Compound; Symmetry; System; Method; Remark; Result
gamma-magnesium orthosilicate; -; -1.6% uniaxial strain along [110]; DFT (PBEsol); -; "strain energy 2.460 meV per atom; applied uniaxial stress (σ > 0 for tension) -5.008 GPa"
trigonal ordered AlTe0.25Se0.25S0.5; P3m1; +2% uniaxial strain along [11-20]; MACE-MPA-0+D3(BJ) (machine-learned potential); -; "strain energy 1.548 meV per atom; applied uniaxial stress (σ > 0 for tension) 0.981 GPa"
AuTe2I; Pmma; +1.5% shear strain between [010] and [100]; DFT (PBE); -; "strain energy 0.062 meV per atom; shearing stress (τ) 0.045 GPa"
rhombohedral ordered ZnSe0.875Te0.125; R3m; +1.5% uniaxial strain along [0001]; DFT (PBEsol); -; "strain energy 1.425 meV per atom; applied uniaxial stress (σ > 0 for tension) 1.428 GPa"
Ba2LaNbO6; C2/m; -3% biaxial strain in the (001) plane; PET-OMAD-S (machine-learned potential); -; "strain energy 12.26 meV per atom; average of the two in-plane principal stresses (tension taken as positive) -4.404 GPa"
monoclinic La3Sc2N5; C2/m; +1% biaxial strain in the (001) plane; MACE-MPA-0+D3(BJ) (machine-learned potential); -; "strain energy 2.519 meV per atom; average of the two in-plane principal stresses (tension taken as positive) 2.591 GPa"
gray antimony (Sb); -; +0.75% biaxial strain in the (11-20) plane; PET-MAD-S 1.6 (machine-learned potential); -; "strain energy 0.615 meV per atom; average of the two in-plane principal stresses (tension taken as positive) 0.448 GPa"
ScAl3O6; R3; +1.2% uniaxial strain along [0001]; DFT (PBEsol); -; "strain energy 1.286 meV per atom; applied uniaxial stress (σ > 0 for tension) 3.725 GPa"
hexagonal tungsten mononitride (WN); P63/mmc; +2.25% uniaxial strain along [1-100]; SevenNet-0 (machine-learned potential); -; "strain energy 5.081 meV per atom; applied uniaxial stress (σ > 0 for tension) 7.037 GPa"
tetragonal ordered Ba2Zr0.5Ti0.5SnO6; I4/mmm; +2% biaxial strain in the (100) plane; DFT (PBEsol); -; "strain energy 10.46 meV per atom; average of the two in-plane principal stresses (tension taken as positive) 6.054 GPa"
hexagonal In2MnFeO6; P-6m2; +2.25% shear strain between [0001] and [1-100]; CHGNet 0.3.0 (machine-learned potential); -; "strain energy 1.140 meV per atom; shearing stress (τ) 1.329 GPa"
monoclinic ordered Sn0.25Ge0.25Si0.5O2; C2; -2% biaxial strain in the (010) plane; r2SCAN meta-GGA; -; "strain energy 2.072 meV per atom; average of the two in-plane principal stresses (tension taken as positive) -0.788 GPa"
rhombohedral ordered Mg0.5Zn0.5O; R3m; +2% biaxial strain in the (0001) plane; rigid-ion Morse (force field); -; "strain energy 6.740 meV per atom; average of the two in-plane principal stresses (tension taken as positive) 4.465 GPa"
In3GaTeSe3; P3m1; +1.5% shear strain between [11-20] and [1-100]; PBE+D3(BJ); -; "strain energy 0.451 meV per atom; shearing stress (τ) 0.325 GPa"
calcite-type manganese carbonate; -; -1% biaxial strain in the (0001) plane; PET-OMat-S (machine-learned potential); -; "strain energy 1.551 meV per atom; average of the two in-plane principal stresses (tension taken as positive) -2.262 GPa"
YAlO3; R32; +1.2% uniaxial strain along [1-100]; r2SCAN meta-GGA; -; "strain energy 1.173 meV per atom; applied uniaxial stress (σ > 0 for tension) 2.730 GPa"
orthorhombic Cd3Mg4O7; Imm2; -0.5% uniaxial strain along [010]; PET-OMat-S (machine-learned potential); -; "strain energy 0.110 meV per atom; applied uniaxial stress (σ > 0 for tension) -0.492 GPa"
monoclinic GeSi5; C2/m; +2% uniaxial strain along [010], other dimensions held; Tersoff (force field); -; "strain energy 4.402 meV per atom; applied uniaxial stress (σ > 0 for tension) 3.417 GPa"
orthorhombic PVO4; Cmcm; -1.5% biaxial strain in the (001) plane; PET-OMat-S (machine-learned potential); -; "strain energy 3.813 meV per atom; average of the two in-plane principal stresses (tension taken as positive) -3.611 GPa"
orthorhombic BaPbSn2O6; Amm2; +1.6% biaxial strain in the (001) plane, other dimensions held; PET-OMat-S (machine-learned potential); -; "strain energy 6.829 meV per atom; average of the two in-plane principal stresses (tension taken as positive) 4.512 GPa"
rhombohedral Ba2CuO2Cl; R-3m; +2% biaxial strain in the (0001) plane; DFT (PBEsol); -; "strain energy 4.607 meV per atom; average of the two in-plane principal stresses (tension taken as positive) 1.602 GPa"
orthorhombic PtNi3; Pmmm; +2.4% uniaxial strain along [010]; PET-OMat-S (machine-learned potential); -; "strain energy 2.955 meV per atom; applied uniaxial stress (σ > 0 for tension) 3.366 GPa"
orthorhombic ordered Si0.5Ge0.5; Pmm2; +1.6% biaxial strain in the (001) plane; vdW-DF; -; "strain energy 4.682 meV per atom; average of the two in-plane principal stresses (tension taken as positive) 1.928 GPa"
4H-silicon carbide; P63mc; +1.5% biaxial strain in the (0001) plane; GFN1-xTB (tight binding); -; "strain energy 7.590 meV per atom; average of the two in-plane principal stresses (tension taken as positive) 7.006 GPa"
rock-salt AgCl; Fm-3m; +1.6% uniaxial strain along [001], other dimensions held; DFT (PBE); -; "strain energy 0.691 meV per atom; applied uniaxial stress (σ > 0 for tension) 0.750 GPa"
TaNi3; Pmmn; -3.6% uniaxial strain along [001]; PET-OMat-S (machine-learned potential); -; "strain energy 13.52 meV per atom; applied uniaxial stress (σ > 0 for tension) -9.915 GPa"
Sb3AsSe3; R3m; +1.2% uniaxial strain along [1-100]; DFT-LDA; -; "strain energy 0.271 meV per atom; applied uniaxial stress (σ > 0 for tension) 0.303 GPa"
bismuth telluride (Bi2Te3); -; two-dimensional structure, +2% biaxial strain in its plane; SevenNet-l3i5 (machine-learned potential); -; "strain energy 4.070 meV per atom; avg. in-plane σ2D (tension > 0) 0.927 N/m"
cubic rubidium fluoride (RbF); Fm-3m; +2% uniaxial strain along [110], other dimensions held; DFT (PBE); -; "strain energy 1.427 meV per atom; applied uniaxial stress (σ > 0 for tension) 0.944 GPa"
W2S3Se; P3m1; +3% uniaxial strain along [11-20], other dimensions held; DFT (PBE); doubtful: it includes the strain energy of another functional's geometry; strain energy -1.937 meV per atom
hexagonal hafnium silicate (HfSiO4); P-6m2; +2% biaxial strain in the (10-10) plane; SevenNet-0 (machine-learned potential); -; "strain energy 6.688 meV per atom; average of the two in-plane principal stresses (tension taken as positive) 2.329 GPa"
tetragonal ordered Sc0.6In0.4N; I4/mmm; +1.5% biaxial strain in the (001) plane, other dimensions held; PET-MAD-S 1.6 (machine-learned potential); -; "strain energy 7.112 meV per atom; average of the two in-plane principal stresses (tension taken as positive) 6.125 GPa"